## rhombohedral K$_2$SrSnCl$_6$ [R3, No. 146]
r2SCAN + spin-orbit coupling results
valence-band spin-splitting energy: 0.00 meV
energy separation of the spin-split conduction bands: 28 meV
conduction-band spin-splitting coefficient α: 0.27 eV Å

## tetragonal TlH$_2$AsO$_4$ [I$\bar{4}$2d, No. 122]
r2SCAN + spin-orbit coupling results
valence-band spin-splitting energy: 0.00 meV
energy separation of the spin-split conduction bands: 6 meV

## triclinic C$_{22}$H$_{22}$Ag$_2$N$_8$O$_6$S$_2$ [P$\bar{1}$, No. 2]
r2SCAN + spin-orbit coupling results
valence-band spin-splitting energy: 0.00 meV
spin-splitting parameter α of the valence band: 0.00 eV Å
energy separation of the spin-split conduction bands: 0.00 meV
conduction-band spin-splitting coefficient α: 0.00 eV Å

## monoclinic Ti(TeO$_3$)$_2$ [P2$_1$/c, No. 14]
r2SCAN + spin-orbit coupling results
valence-band spin-splitting energy: 0.00 meV
spin-splitting parameter α of the valence band: 0.00 eV Å
energy separation of the spin-split conduction bands: 0.00 meV
conduction-band spin-splitting coefficient α: 0.00 eV Å

## orthorhombic FrTlS [Pnma, No. 62]
r2SCAN + spin-orbit coupling results
valence-band spin-splitting energy: 0.00 meV
spin-splitting parameter α of the valence band: 0.00 eV Å
energy separation of the spin-split conduction bands: 0.00 meV
conduction-band spin-splitting coefficient α: 0.00 eV Å

## monoclinic ZnSbF$_5$ [Cc, No. 9]
r2SCAN + spin-orbit coupling results
valence-band spin-splitting energy: 0.00 meV
energy separation of the spin-split conduction bands: 7 meV
conduction-band spin-splitting coefficient α: 0.18 eV Å

## hexagonal Cs$_3$OBr [P6$_3$/mmc, No. 194]
r2SCAN + spin-orbit coupling results
valence-band spin-splitting energy: 0.00 meV
spin-splitting parameter α of the valence band: 0.00 eV Å
energy separation of the spin-split conduction bands: 0.00 meV
conduction-band spin-splitting coefficient α: 0.00 eV Å

## monoclinic TlYBr$_4$ [C2/m, No. 12]
r2SCAN + spin-orbit coupling results
valence-band spin-splitting energy: 0.00 meV
spin-splitting parameter α of the valence band: 0.00 eV Å
energy separation of the spin-split conduction bands: 0.00 meV
conduction-band spin-splitting coefficient α: 0.00 eV Å

## orthorhombic Ba$_2$ZnAs$_2$ [Ibam, No. 72]
r2SCAN + spin-orbit coupling results
valence-band spin-splitting energy: 0.00 meV
spin-splitting parameter α of the valence band: 0.00 eV Å
energy separation of the spin-split conduction bands: 0.00 meV
conduction-band spin-splitting coefficient α: 0.00 eV Å

## orthorhombic CaZnH$_4$ [Cmcm, No. 63]
r2SCAN + spin-orbit coupling results
valence-band spin-splitting energy: 0.00 meV
spin-splitting parameter α of the valence band: 0.00 eV Å
energy separation of the spin-split conduction bands: 0.00 meV
conduction-band spin-splitting coefficient α: 0.00 eV Å

## monoclinic NH$_4$BeF$_3$ [P2$_1$/c, No. 14]
r2SCAN + spin-orbit coupling results
valence-band spin-splitting energy: 0.00 meV
spin-splitting parameter α of the valence band: 0.00 eV Å
energy separation of the spin-split conduction bands: 0.00 meV
conduction-band spin-splitting coefficient α: 0.00 eV Å

## orthorhombic SrYCoO$_4$ [Aem2, No. 39]
r2SCAN + spin-orbit coupling results
valence-band spin-splitting energy: 7 meV
energy separation of the spin-split conduction bands: 0.00 meV
conduction-band spin-splitting coefficient α: 0.05 eV Å

## triclinic La$_2$SiO$_4$I$_2$ [P$\bar{1}$, No. 2]
r2SCAN + spin-orbit coupling results
valence-band spin-splitting energy: 0.00 meV
spin-splitting parameter α of the valence band: 0.00 eV Å
energy separation of the spin-split conduction bands: 0.00 meV
conduction-band spin-splitting coefficient α: 0.00 eV Å

## C5H13N3O4S [P-1]
r2SCAN + spin-orbit coupling results
valence-band spin-splitting energy: 0.00 meV
spin-splitting parameter α of the valence band: 0.00 eV Å
energy separation of the spin-split conduction bands: 0.00 meV
conduction-band spin-splitting coefficient α: 0.00 eV Å

## Na2Mg2RuH8 [Pbam]
r2SCAN + spin-orbit coupling results
valence-band spin-splitting energy: 0.00 meV
spin-splitting parameter α of the valence band: 0.00 eV Å
energy separation of the spin-split conduction bands: 0.00 meV
conduction-band spin-splitting coefficient α: 0.00 eV Å

## triclinic C$_{17}$H$_{15}$NO$_5$ [P$\bar{1}$, No. 2]
r2SCAN + spin-orbit coupling results
valence-band spin-splitting energy: 0.00 meV
spin-splitting parameter α of the valence band: 0.00 eV Å
energy separation of the spin-split conduction bands: 0.00 meV
conduction-band spin-splitting coefficient α: 0.00 eV Å

## trigonal Rb$_3$K(CO$_3$)$_2$ [P$\bar{3}$m1, No. 164]
r2SCAN + spin-orbit coupling results
valence-band spin-splitting energy: 0.00 meV
spin-splitting parameter α of the valence band: 0.00 eV Å
energy separation of the spin-split conduction bands: 0.00 meV
conduction-band spin-splitting coefficient α: 0.00 eV Å

## tetragonal Ba$_4$SbAsO [I4mm, No. 107]
r2SCAN + spin-orbit coupling results
valence-band spin-splitting energy: 0.00 meV
energy separation of the spin-split conduction bands: 0.00 meV

## monoclinic CsInF$_4$·2H$_2$O [C2/c, No. 15]
r2SCAN + spin-orbit coupling results
valence-band spin-splitting energy: 0.00 meV
spin-splitting parameter α of the valence band: 0.00 eV Å
energy separation of the spin-split conduction bands: 0.00 meV
conduction-band spin-splitting coefficient α: 0.00 eV Å

## monoclinic Ba$_3$Sr$_2$Si$_2$N$_6$ [C2/c, No. 15]
r2SCAN + spin-orbit coupling results
valence-band spin-splitting energy: 0.00 meV
spin-splitting parameter α of the valence band: 0.00 eV Å
energy separation of the spin-split conduction bands: 0.00 meV
conduction-band spin-splitting coefficient α: 0.00 eV Å

## cubic (NH$_4$)$_2$B$_{12}$H$_{12}$ [Fm$\bar{3}$, No. 202]
r2SCAN + spin-orbit coupling results
valence-band spin-splitting energy: 0.00 meV
spin-splitting parameter α of the valence band: 0.00 eV Å
energy separation of the spin-split conduction bands: 0.00 meV
conduction-band spin-splitting coefficient α: 0.00 eV Å

## monoclinic C$_5$H$_6$BiCl$_4$N [Cc, No. 9]
r2SCAN + spin-orbit coupling results
valence-band spin-splitting energy: 0.00 meV
energy separation of the spin-split conduction bands: 24 meV
conduction-band spin-splitting coefficient α: 0.21 eV Å

## monoclinic PaSBr$_3$ [C2/m, No. 12]
r2SCAN + spin-orbit coupling results
valence-band spin-splitting energy: 0.00 meV
spin-splitting parameter α of the valence band: 0.00 eV Å
energy separation of the spin-split conduction bands: 0.00 meV
conduction-band spin-splitting coefficient α: 0.00 eV Å

## monoclinic LaAgTe$_2$ [P2$_1$/c, No. 14]
r2SCAN + spin-orbit coupling results
valence-band spin-splitting energy: 0.00 meV
spin-splitting parameter α of the valence band: 0.00 eV Å
energy separation of the spin-split conduction bands: 0.00 meV
conduction-band spin-splitting coefficient α: 0.00 eV Å

## monoclinic SrY$_2$Si$_2$S$_8$ [Cc, No. 9]
r2SCAN + spin-orbit coupling results
valence-band spin-splitting energy: 16 meV
spin-splitting parameter α of the valence band: 0.08 eV Å
energy separation of the spin-split conduction bands: 15 meV

## orthorhombic Pd$_2$Te$_3$ [Cmcm, No. 63]
r2SCAN + spin-orbit coupling results
valence-band spin-splitting energy: 0.00 meV
spin-splitting parameter α of the valence band: 0.00 eV Å
energy separation of the spin-split conduction bands: 0.00 meV
conduction-band spin-splitting coefficient α: 0.00 eV Å

## trigonal Ba$_3$MgGe$_2$O$_8$ [P$\bar{3}$, No. 147]
r2SCAN + spin-orbit coupling results
valence-band spin-splitting energy: 0.00 meV
spin-splitting parameter α of the valence band: 0.00 eV Å
energy separation of the spin-split conduction bands: 0.00 meV
conduction-band spin-splitting coefficient α: 0.00 eV Å

## monoclinic Be$_4$(P$_2$S$_6$)$_3$ [C2/m, No. 12]
r2SCAN + spin-orbit coupling results
valence-band spin-splitting energy: 0.00 meV
spin-splitting parameter α of the valence band: 0.00 eV Å
energy separation of the spin-split conduction bands: 0.00 meV
conduction-band spin-splitting coefficient α: 0.00 eV Å

## monoclinic C$_5$H$_{10}$N$_2$O [Cc, No. 9]
r2SCAN + spin-orbit coupling results
valence-band spin-splitting energy: 0.00 meV
energy separation of the spin-split conduction bands: 0.00 meV

## rhombohedral Li$_4$Sn$_3$Se$_8$ [R$\bar{3}$m, No. 166]
r2SCAN + spin-orbit coupling results
valence-band spin-splitting energy: 0.00 meV
spin-splitting parameter α of the valence band: 0.00 eV Å
energy separation of the spin-split conduction bands: 0.00 meV
conduction-band spin-splitting coefficient α: 0.00 eV Å

## tetragonal CsCO [I4/mmm, No. 139]
r2SCAN + spin-orbit coupling results
valence-band spin-splitting energy: 0.00 meV
spin-splitting parameter α of the valence band: 0.00 eV Å
energy separation of the spin-split conduction bands: 0.00 meV
conduction-band spin-splitting coefficient α: 0.00 eV Å

## rhombohedral Cs$_2$NaAlH$_6$ [R$\bar{3}$m, No. 166]
r2SCAN + spin-orbit coupling results
valence-band spin-splitting energy: 0.00 meV
spin-splitting parameter α of the valence band: 0.00 eV Å
energy separation of the spin-split conduction bands: 0.00 meV
conduction-band spin-splitting coefficient α: 0.00 eV Å